Sn$_2$GeSi$_5$ [P3m1] | HSE (remark: doubtful) | computed E$_{gap}$: 0.23 eV